Calculated properties

With DFT (r2SCAN), we obtain for AgAs2O6 [C2/m] an E_f of -1.04 eV atom⁻¹.